First-principles data

Compound & Symmetry & Case & Theory & Remark & Result \\
\hline
otherwise H-covered Si(001)-2×1 & - & reaction BH2* + H* → BH* + H2(g) (elimination from an adsorbed fragment; the group's H leaves with the other site's H) at the two atoms of one dimer (Si-BH2 and Si-H), 2.36 nm² cell & HSE06-D3(BJ)//r2SCAN+rVV10 & not checked against measurements & ΔE_rxn (separated products, best site found) 1.70 eV \\
pair of neutral Rb and Pb atoms in vacuum & - & best candidate found for the electronic ground state & scalar-relativistic r2SCAN & - & relative energy E_rel of the second-lowest vs. the lowest electronic configuration found at 0.35 Å 0.23 eV; relative energy E_rel of the second-lowest vs. the lowest electronic configuration found at 0.45 Å 0.30 eV; relative energy E_rel of the second-lowest vs. the lowest electronic configuration found at 0.5 Å 0.84 eV; relative energy E_rel of the second-lowest vs. the lowest electronic configuration found at 0.6 Å 0.04 eV; relative energy E_rel of the second-lowest vs. the lowest electronic configuration found at 0.7 Å 0.13 eV; relative energy E_rel of the second-lowest vs. the lowest electronic configuration found at 0.8 Å 0.79 eV \\
AlN (aluminum nitride) & - & vacant Al site, charge -2, spin 1/2, about Cs symmetry, nucleus: N with 4 Al at 1.89 to 1.90 Å, 2.89 Å from the atom with the most spin, mean of 2 alike & DD-PBE0 on HSE06 geometries & - & isotropic hyperfine parameter A_iso of ¹⁴N 3.71 MHz; axial part b of the ¹⁴N hyperfine interaction (A∥ = a_iso + 2b) 2.06 MHz; quadrupolar coupling constant CQ for nitrogen-14 -0.04 MHz; ∫(ρ↑ − ρ↓) dV over the atom's Voronoi cell 0.034 electrons \\
gas-phase oxidative addition RhCp + Si2H6 → Rh(SiH3)2Cp & - & - & r2SCAN-D4//ωB97X-D3(BJ) & the same calculation in ωB97M-V missed its lab check on activation energies & enthalpy of the activated complex at 298 K relative to the separated-reactant asymptote (triplet route, elementary step 2 of 2) -177.1 kJ mol⁻¹ \\
TiN(111) slab capped by a complete O plane in place of the next N plane, with one O–H bond per three capping O atoms & - & Cl atom (bonded to Mo, and to Ti of the surface; Cl-Mo 2.61 Å, Cl-surface Ti 2.39 Å) of intact adsorbed MoOCl4, adsorbate coverage of 1.08 per nm² & RPBE ΔSCF on r2SCAN+rVV10 geometries & its lab check passed, but had no case like this; an idealized termination; a bond of the surface opens & Cl 2p3/2 binding energy (referenced to the Fermi level, calibrated to one measured line) 198.52 eV \\
As_Si at the CoSi2(111)/Ru(0001) coincidence interface (Si-terminated CoSi2) & - & Γ = 1/0.86 atoms/nm², 7:13 interface supercell, twisted by 5.2°, Ru lattice strained 2% and 2% & DFT (r2SCAN) & not checked against measurements; an idealized interface, with no sites tried inside the Ru; the conductor would break within itself first & free-surface segregation energy from a substitutional site in bulk CoSi2 (negative if bound) (solute on the Ru fracture surface) -1.49 eV \\
gas-phase reaction ZrCp(NMe2)3 + HF → ZrCpF(NMe2)2 + HNMe2 & - & - & r2SCAN-D4//PBE0-D3(BJ) & not checked against measurements & ΔH_298K for the reaction -124.7 kJ mol⁻¹ \\
Cl2 on a-Si3N4 with 4.3 NH2 and 4.3 NH per nm² & - & molecular adsorption, coverage 0.86 nm⁻² & r2SCAN+rVV10 & one small patch, and a learned potential made the glass; the surface is metastable, as it has a lower form & substrate deformation energy E_def,sub 0.25 eV; deformation energy of the adsorbate 0.51 eV; interaction energy between the deformed adsorbate and the deformed surface -1.81 eV; ΔEc,nl on adsorption (nonlocal dispersion term) -0.23 eV; ΔZPE of adsorption 0.03 eV; highest harmonic wavenumber of the adsorbate 283 cm⁻¹ \\
inward diffusion of F at the Al/Sc-terminated Al3Sc(111) surface & - & 1.1 F atoms/nm², from its most stable site on the surface to that up to 2.15 Å deep & RPBE + harmonic transition-state theory on rescaled rev-vdW-DF2 geometries and vibrations & not checked against measurements & log₁₀[k(200 °C)/s⁻¹] -10.0; log₁₀[k(300 °C)/s⁻¹] -6.1; log₁₀[k(400 °C)/s⁻¹] -3.3 \\
(101) surface of α-cristobalite SiO2 bearing 2.4 trimethylsiloxy and 2.4 OH groups per square nanometer & - & B atom (in BCl2; bonded to 2 Cl, and to C of the surface) of reacted BCl3 (split into CH3BCl2 (with CH3 from the slab, with no bond to the surface) and Cl (on Si)), adsorbate coverage of 0.61 per nm² & r2SCAN on r2SCAN+rVV10 geometries & one of several forms of this termination; other products may be lower & ground-state partial charge on B from Bader analysis 2.02 e \\
SrTiO3 (perovskite, 8 f.u. cell, 6 Hf in place of Ti) & - & P21, one SQS, σij = 0, pseudocubic frame with a ≤ b ≤ c & DFT (PBEsol) & not checked against measurements & lattice parameter a 4.026 Å; b 4.029 Å; c-axis length 4.039 Å; Vf.u. 65.51 Å³; mean interoctahedral B–X–B bond angle 159.3 deg; maximum deviation from 90° of the angles between lattice vectors 0.1 deg \\
InGaZnO4 (R3m) with Sb on 6.25% of the Zn sites (7.7×10²⁰ cm⁻³) & - & crystal with Ga and Zn in separate layers, periodic array of neutral dopants, at the undoped r2SCAN lattice, site symmetry m, no spin-orbit coupling & LAK on r2SCAN geometries & the same calculation in HSE06 missed its lab check & Burstein–Moss shift of the undoped host at the same electron concentration in the rigid-band approximation 0.979 eV; rigid-band conductivity effective mass of the pure host at the same free-electron density 0.394 m_0; unscreened plasma energy Ep for an equal density of conduction electrons in the frozen band structure of the undoped crystal 1.64 eV \\
ligand redistribution HfF4(g) + AlCl3(g) → HfClF3(g) + AlCl2F(g) & - & - & ωB97X-D3(BJ) & - & Hf–Cl internuclear separation for the new bond in the first-listed product 2.34 Å; MBO of the newly formed Hf–Cl bond in product 1 1.08; q_Hirshfeld(Hf) in product 1 0.96 e; r(Al–F) for the bond formed in the second product 1.64 Å; Al–F Mayer bond order in the second product (new bond) 1.15; Al Hirshfeld charge (product 2) 0.64 e \\
gaseous Si(OH)(OMe)3 & - & - & PBE0-D3(BJ) & - & shortest Si–O bond distance between the central atom and a ligand 1.623 Å; maximum Si-O distance between the central atom and its ligands 1.632 Å; IAO charge on the central Si 1.83 e; Q_Bader of the central Si 3.27 e \\
bixbyite In2O3 & #206 & H at an interstitial site paired with a vacant O site, spin-polarized, total moment 0 μB at charge state +3 and 1 μB at charge state +2 & HISS & one charge is never the lowest (negative U); the pair isn't bound at some charges; the host also self-traps holes; from an extrapolated curve; such barriers missed their lab check, and real ones can be far lower & Marcus hole-capture barrier, q = +2 1.96 eV \\
pair of neutral Kr and Cs atoms in vacuum & - & lowest potential curve found, separated-atom asymptote set to zero & scalar-relativistic ωB97M-V & not checked against measurements & interatomic potential at 2.2 Å 6.279 eV; interatomic potential at 2.4 Å 3.382 eV; interatomic potential at 2.6 Å 1.786 eV; interatomic potential at 2.8 Å 0.923 eV; interatomic potential at 3 Å 0.467 eV; interatomic potential at 3.25 Å 0.196 eV \\
near-interface Ga dangling bond with three As back-bonds at HfO2/GaAs(110) & - & 1.0 Å into the GaAs from interface 1, the upper (110) face of GaAs against HfO2, total charge 0, reaction: Ga• + H2 → Ga-H + H & r2SCAN+rVV10 & one path at one site in one model; the H2 is bound to the site; the released atom ends up bonded, not free; not checked against measurements & relative energy of the initial state (zero: separated neutral dangling bond and H2 gas molecule) 0.21 eV; ΔETS vs. DB⁰ + H2(g) 0.92 eV; total-energy change from separated reactants to separated products 1.48 eV \\
Pt-Cd-Zn compound Pt2CdZn & #123 & - & hybrid DFT (HSE06) & not checked against measurements & total Fermi surface area, summed over both spins 25.5 Å⁻²; ⟨vF⟩ 14.1 ×10⁵ m/s; DOS at EF 0.189 states/(eV atom) \\
reaction Ru(PhEt)(chd)* → Ru(chd)* + PhEt* on Ru(0001) precovered with 1.3 PhEt per nm² & - & 1.59 nm² cell, PhEt: ethylbenzene, chd: 1,3-cyclohexadiene & harmonic transition-state theory on optB88-vdW//rev-vdW-DF2 & the same calculation in rev-vdW-DF2 missed its lab check on clean surfaces' barriers; the saddle is mainly another motion than the bond's breaking; may be too fast, as any rise to the separated fragments isn't counted & log10(kf/s⁻¹) at 200 °C 2.5; log10(kf/s⁻¹) at 300 °C 4.4; log10(kf/s⁻¹) at 400 °C 5.8 \\
pair of neutral Cr and Ag atoms in vacuum & - & lowest potential curve found, separated-atom asymptote set to zero & scalar-relativistic CCSD(T) & not checked against measurements & interatomic potential at 1.3 Å 35.99 eV; interatomic potential at 1.4 Å 23.24 eV; interatomic potential at 1.5 Å 15.00 eV; interatomic potential at 1.6 Å 9.619 eV; interatomic potential at 2 Å 0.440 eV; interatomic potential at 2.2 Å -0.825 eV \\
bare tungsten(110) & - & reaction Mo(MeCp)(CO)2(NO) → Mo(MeCp)(CO)(NO)* + CO* (Mo(MeCp)(CO)2(NO) = dicarbonyl(methylcyclopentadienyl)(nitrosyl)molybdenum) at a full inhibitor layer of acetic acid (bound by AcOH → C2H3O2* + ½ H2; 7.4 per nm²), less one molecule per cell,, simulation cell cross-section 1.48 nm² & r2SCAN+rVV10 & not checked against measurements; other bonds change too; the inhibitors move aside, over an unknown barrier; the top may be a constrained point on the way into the layer & TS energy relative to separated reactants 1.95 eV; ΔETS, inhibited minus uninhibited surface, each at its best site 8.56 eV \\
one Fe atom on suspended single-layer h-BN with a 21.8° tilt GB made of 5-7 rings, N-N bonded & - & - & rev-vdW-DF2 on r2SCAN+rVV10 geometries & not checked against measurements; a trap on the path costs more to leave; from below, a trap on the path costs more to leave & ΔE‡ for downward passage through the sheet, relative to the landing site on the upper face 0.86 eV; penetration barrier from below, relative to the landing site 0.94 eV \\
gallium-doped germanium (Fd-3m) with a substitutional dopant concentration of 6.8×10²⁰ cm⁻³ (1.56 at.%) & - & periodic neutral impurities, r2SCAN lattice of the undoped host, spin-orbit coupling neglected, conduction band minimum taken at the L point & TASK on r2SCAN geometries & not checked against measurements & scattering potential of the dopant for valence band holes (product of cell volume and r.m.s. matrix element, wave vector change 0.55 Å⁻¹, 0.38 eV from the band edge) 53 eV Å³ \\
interstitial O in amorphous Ga2O3 & - & at a site where it rests at charge 0 as a peroxide ion, with O bonded to Ga at 1.95 Å, Ga at 2.01 Å, and O bonded to Ga at 2.02 Å, Ga at 2.13 Å & DFT (r2SCAN) & a learned potential made the glass; not checked against measurements, and a related check on crystals missed; the RPA puts such levels lower in energy; one site in one model & E_CBM - E(0/2-) 1.24 eV \\